First-principles data

* monoclinic Cd₃PbSe₂Te₂ (Pm): DFT (PBE) effective mass of electrons 0.29 m0
* Tl3AsSe3 (R3m), -1% biaxial strain in the (10-10) plane: WC effective mass of electrons 0.55 m0
* tetragonal ordered Sc₀.₂₅Ga₀.₅Al₀.₂₅N (P4̄2m): DFT (PBE) effective mass of electrons 0.26 m0
* tetragonal Ca₂O₆ScV (I4/m), -1% isotropic strain within the (001) plane: DFT (LDA) effective mass of electrons 0.92 m0
* cubic AlGeLaO₆Ti (F4̄3m): DFT (PBEsol) effective mass of electrons 0.43 m0
* trigonal ordered SnS₀.₅Se₁.₅ (P3̄m1), -1% strain applied along the [11̄00] axis: PBE+D3(BJ) effective mass of electrons 0.29 m0
* rutile magnesium fluoride (P4₂/mnm), uniaxially strained by +1.6% along [110], zero transverse strain: PBEsol+D3 effective mass of electrons 0.52 m0
* orthorhombic ordered Hf₀.₅Ti₀.₅O₂ (Pmmm), -1.5% strain applied along the [010] axis: DFT (r2SCAN) (remark: doubtful) effective mass of electrons 0.95 m0
* HfSnSi2O8 (I-4m2): DFT (PBEsol) effective mass of electrons 0.42 m0
* tetragonal ordered BaZr₀.₅Ti₀.₅O₃ (P4/mmm), -1.5% isotropic strain within the (110) plane: DFT (PBE) effective mass of electrons 0.64 m0
* hexagonal ordered Ge₁.₅Si₁.₅N₄ (P6̄): optB88-vdW effective mass of electrons 0.36 m0
* orthorhombic GePbSSe (Pmn2₁), shear strain of +3% between the [001] and [100] directions: GLLB-SC effective mass of electrons 0.22 m0
* trigonal HgPb₄S₆Sn (P3̄m1): r2SCAN+rVV10 effective mass of electrons 0.18 m0
* orthorhombic ordered Mg₀.₂₅Cd₀.₂₅Zn₀.₅S (Amm2), +1.2% isotropic strain within the (010) plane: DFT (r2SCAN) effective mass of electrons 0.20 m0
* Ruddlesden-Popper strontium orthotitanate (I4/mmm): DFT (r2SCAN) (remark: doubtful) effective mass of electrons 0.65 m0
* Li3LaPSb (P3m1): DFT (LDA) effective mass of electrons 0.36 m0
* orthorhombic ordered PbHf₀.₅Ti₀.₅O₃ (Pmm2): MS2 effective mass of electrons 0.32 m0
* rhombohedral ordered Ga₀.₄Al₀.₆P₀.₄As₀.₆ (R3m), uniaxially strained by +3% along [11̄00], zero transverse strain: DFT (PBEsol) effective mass of electrons 0.12 m0
* monoclinic Al₂GeO₇Si (Cm): DFT (PBEsol) effective mass of electrons 0.44 m0
* monoclinic ordered Ta₀.₅Nb₀.₅N (C2): DFT (LDA) (remark: doubtful) effective mass of electrons 0.47 m0
* orthorhombic ordered AlP₀.₅As₀.₅ (Pmn2₁): DFT (LDA) (remark: doubtful) effective mass of electrons 0.31 m0
* Mg5Se2Te3 (R-3m): DFT (LDA) effective mass of electrons 0.24 m0
* antiperovskite BiNSr₃: DFT (PBEsol) (remark: doubtful: the gap is so narrow that the bands may be inverted) effective mass of electrons 0.15 m0
* Ge3Si5 (Cm), -1.5% uniaxial strain along [100]: GFN1-xTB (tight binding) (remark: doubtful: the gap is so narrow that the bands may be inverted) effective mass of electrons 0.29 m0
* Cs2ZrF6 (P-3m1): DFT (PBE) (remark: doubtful) effective mass of electrons 3.26 m0
* h-boron nitride, external pressure of 1.5 GPa: mBJ effective mass of electrons 0.65 m0
* Sc3InAl2N6 (Cm), +1.5% biaxial strain in the (001) plane: DFT (PBE) (remark: doubtful) effective mass of electrons 0.50 m0
* orthorhombic ordered Mo₀.₇₅W₀.₂₅S₂ (Imm2), +0.5% strain applied along the [100] axis: DFT (LDA) (remark: doubtful) effective mass of electrons 0.54 m0
* monoclinic O₇ScSi₂Y (C2): DFT (PBEsol) effective mass of electrons 1.84 m0
* hexagonal AlO₆ScY₂ (P6̄m2), external pressure of 9 GPa: DFT (PBEsol) effective mass of electrons 0.84 m0
* baddeleyite-type NOTa: DFT (PBE) effective mass of electrons 0.81 m0
* monoclinic ordered ZrS₀.₂₅Se₁.₇₅ (C2): DFT (r2SCAN) effective mass of electrons 0.94 m0